rSCAN predicts that tetragonal HgSnAs₂ (mercury tin arsenide) [I-42d, #122] (remark: doubtful: it includes the strain energy of another functional's geometry) has a formation energy of -0.1 eV per atom. r²SCAN+D3(BJ)-ATM predicts that rhombohedral Cu₂SnBr₆ (copper tin bromide) [R-3, #148] has a formation energy of -0.7 eV per atom. hybrid DFT (HSE06) gives hexagonal Pt₃Cu intermetallic [P6₃/mmc, #194] a formation energy of -0.1 eV per atom. DFT (PBEsol) predicts that orthorhombic RaAu₂Br₆ (radium gold bromide) [Immm, #71] has a formation energy of -0.9 eV per atom. DFT (r2SCAN) gives tetragonal FrTl₂TaO₄ (francium thallium tantalum oxide) [I-42m, #121] a formation energy of -1.9 eV per atom. r²SCAN+rVV10+SOC gives TaNb3V2C3 [P3m1] a formation energy of -0.6 eV per atom. DFT (PBEsol) predicts that orthorhombic Mo₂PtRh intermetallic [Cmmm, #65] has a formation energy of -0.3 eV per atom. DFT (PBEsol) predicts that triclinic ordered Zn₀.₇₅Cd₀.₂₅AlAsO [P1, #1] has a formation energy of -1.0 eV per atom. SCAN+rVV10 predicts that cubic ScAuZnIn intermetallic [F-43m, #216] has a formation energy of -0.6 eV per atom. DFT (LDA) gives monoclinic ordered Sr₀.₇₅Ca₁.₂₅NF [Cm, #8] a formation energy of -2.5 eV per atom. r²SCAN+D3(BJ) predicts that orthorhombic ordered Mg₀.₂Hg₀.₄Zn₀.₄Se [Imm2, #44] (remark: doubtful: it includes the strain energy of another functional's geometry) has a formation energy of -0.7 eV per atom. LDA+SOC gives Hf3TaC [Pm-3m] a formation energy of -0.2 eV per atom. PET-OMAD-S (machine-learned potential) gives tetragonal RuIr intermetallic [P4/mmm, #123] a formation energy of 0.0 eV per atom. r²SCAN+SOC predicts that hexagonal BaRh₂Cu₃ intermetallic [P6/mmm, #191] has a formation energy of 0.0 eV per atom. hybrid DFT (HSE06) gives monoclinic In₃Sc₂YTeS₅ [Cm, #8] a formation energy of -1.4 eV per atom. DFT (LDA) predicts that orthorhombic TaScN₂O [Fmm2, #42] has a formation energy of -2.1 eV per atom.